Computed values

According to r2SCAN, Si diffusion along the Rh Σ5(001) twist GB (fcc) (remark: this method missed its lab check) has an energy penalty for substitutional occupancy by Si relative to its most stable state there of 0.00 eV, an energy of the Si–vacancy complex on Rh sites above the most stable Si configuration there of 1.09 eV and an excess energy of interstitial or interstitialcy Si over the most favorable Si state there of 0.48 eV. At the r2SCAN level, interstitial C atom in the vicinity of the a-Al2O3/a-InGaZn4O7 interface (3.5 Å into the amorphous InGaZn4O7 from interface 2, bonded to 3 O at charge +4, bonded to 1 In + 2 O at charge +2) (remark: one site in one model; shallow levels aren't counted; includes a wider rearrangement of the stack) shows a preferred charge state for a Fermi level at the valence band top of amorphous InGaZn4O7 of 4 e and a charge state of lowest formation energy at the conduction band minimum of amorphous InGaZn4O7 of 2 e. According to r²SCAN ΔSCF, a zinc substitutional on gallium next to a selenium substitutional on arsenic in GaAs (gallium arsenide) (charge 0, atom: Zn with 3 As at 2.42 Å and 1 Se at 2.58 Å, part of the defect) (remark: such values missed their lab check, which had only other elements; one k-point can split like atoms by about 0.3 eV) has a ΔEB(Zn 2p) relative to Zn_Ga (q = -1) of 0.50 eV, an initial-state term of ΔEB(Zn 2p) (reference: Zn on the Ga site, defect charge -1) of 0.39 eV and a final-state contribution to the Zn 2p core-level shift relative to Zn on the Ga site in charge state -1 of 0.11 eV. At the r²SCAN+rVV10//rev-vdW-DF2 level, C2H2 adsorbed on Al-terminated NiAl(100) (remark: the same calculation in rev-vdW-DF2 missed its lab check on binding energies) shows a ΔG_ads (harmonic approximation, 200 °C, 10 Pa) of -1.97 eV, a ΔG_ads (harmonic approximation, 300 °C, 10 Pa) of -1.71 eV and a ΔG_ads (harmonic approximation, 400 °C, 10 Pa) of -1.45 eV. According to LAK on r²SCAN geometries, an O atom (bonded to 4 Zn; 3.15 Å from the defect) at interstitial H (charge +1; as a hydroxyl; nearest metals Ga at 2.4 Å, Zn at 2.5 Å, Ga at 2.7 Å, Zn at 2.8 Å and In at 2.9 Å) in amorphous In-Ga-Zn oxide (In:Ga:Zn = 1:1:2) (remark: such values missed their lab check; a learned potential made the glass) has a ¹⁷O quadrupole coupling constant (C_Q) of -2.03 MHz. According to r²SCAN+rVV10, perovskite LaLuO3 ((110) film at 0% biaxial strain, space group P-1) (remark: not checked against measurements) has an average La bond length of 2.483 angstrom, a smallest nearest-neighbor distance around La of 2.370 angstrom, an effective co-ordination number of lanthanum of 5.7, a maximum atomic displacement of La relative to its ideal position of 0.28 angstrom, an average Lu bond length of 2.187 angstrom and a smallest nearest-neighbor distance around Lu of 2.175 angstrom. At the r²SCAN+rVV10 level, a C atom (bonded to 3 F, and to Si of the surface) of intact adsorbed CF3 on pristine (001) facet of C54-type TiSi2 (coverage 0.64 per nm²) (remark: the thin slab distorts; the surface is metastable, as it has a lower form) shows a d_min(C–F) of 1.33 angstrom, a maximum bond distance r_max(C–F) of 1.46 angstrom, a distance from adsorbate C to the bonded surface Si atom of 1.98 angstrom and a height h above the top non-H atom of the adsorbate-free slab of 2.0 angstrom. According to CCSD(T)//ωB97X-D3(BJ), the Cl-loss channel forming ZrCl3(C2H4)⁻ in DEA to gaseous ZrCl4(C2H4) (remark: not checked against measurements) has a thermodynamic threshold energy at 0 K of 1.49 eV. According to r2SCAN, tungsten diffusion along the CSL heterointerface of Ru(0001) and Ti-terminated TiN(111) (matched at 16:13 surface cells, rotated by 13.9°, TiN strained by 0.3% and 0.3%) (remark: this method missed its lab check; an idealized interface) has a total activation energy for diffusion along [2-1-10] of 4.36 eV, a total activation energy for diffusion along [01-10] of 4.36 eV, an activation energy in the easiest direction minus the bulk value of -0.91 eV and an activation enthalpy of s·δ·Dgb relative to volume diffusion, lowest-energy direction of -1.02 eV. At the r²SCAN+rVV10 level, a single Bi adatom on the Cu(110) surface shows a nearest-neighbour distance to Cu at the preferred adsorption site of 2.68 angstrom, an elevation above the unadsorbed surface's outermost atom at the energetically lowest site of 1.55 angstrom, a Bader partial charge at the energetically preferred site of 0.04 e and an absolute Hirshfeld spin moment of the adatom at its most stable site of 0.00 μ_B. According to r2SCAN, an N dangling bond (backed by two Si and one Ga) with O in place of the N near the interface of Si3N4 on the polar faces of GaN (1.1 Å into the amorphous Si3N4 from interface 1, the Ga face, (0001), of GaN against Si3N4) (remark: one site in one model; not checked against measurements) has a ΔE of passivation with O2 and N2 molecular references at EF = E_midgap(GaN), negative = exothermic of -3.85 eV. According to PBEsol on HSE06 geometries, a silver substitutional on silicon in 4H-SiC (space group P63mc, hexagonal) (4H polytype, charge -2, spin 1/2, on the hexagonal site of Si, about C1 symmetry, nucleus: Si with 4 C at 1.84 to 1.90 Å, 1.84 Å from the atom with the most spin) (remark: rough, as it's sensitive to the k-mesh; the isotropic part lacks core polarization) has an isotropic ²⁹Si hyperfine parameter A_iso of 13.5 MHz and a ²⁹Si anisotropic hyperfine parameter b (with A∥ = a + 2b) of -0.75 MHz. According to G0W0@ωB97X-D3(BJ)//ωB97X-D3(BJ), gaseous GeH3(OSiMe3) (name: (trimethylsiloxy)germane) (remark: not checked against measurements) has a BE of occupied level 12 (levels counted from the highest, degeneracies grouped) of 22.1 eV, a BE of occupied level 13 (levels counted from the highest, degeneracies grouped) of 22.9 eV and a BE of occupied level 14 (levels counted from the highest, degeneracies grouped) of 29.6 eV. According to RPBE, an As–As bonded As dangling bond with two further Ga back-bonds, close to the Al2O3-on-As-terminated GaAs(001) interface (1.2 Å into the GaAs from interface 1, the upper As-terminated (001) face of GaAs against Al2O3, total charge 0, reaction: among the atoms of As• + HCl, a step that breaks Cl-H and forms As-H) (remark: one path at one site in one model; not checked against measurements) has an energy of the initial state relative to the neutral passivated site alone and a free H atom of -1.19 eV and an energy of the final state relative to the neutral passivated site alone and a free H atom of -2.70 eV. At the LAK on r²SCAN geometries level, an In atom (bonded to 5 O; 3.35 Å from the defect) at an O vacancy with one H 3.7 Å away (charge -1; as H on metal; the missing O was bonded to 1 In and 2 Ga; the metals nearest to the vacant site are In at 1.5 Å, In at 2.0 Å, In at 2.4 Å, In at 3.3 Å and Ga at 3.3 Å) in amorphous In-Ga oxide (In:Ga = 1:1) (remark: such values missed their lab check, which had only other elements; a learned potential made the glass; it may ionize in a larger cell; metals trap two of the electrons, and in HSE06 such forms are almost never as stable as charge +1) shows a ¹¹⁵In C_Q of -96 MHz. At the HSE06 at r²SCAN's lattice level, a vacant indium site next to a silicon substitutional on indium in CuAu-type In0.5Ga0.5As (In and Ga in alternate (001) planes (the real alloy is mostly random), charge -2, Cs symmetry, local vibrational mode: the 3rd highest of 3) shows a harmonic frequency calculated in the 64-atom host supercell with one k-point of 345 1/cm.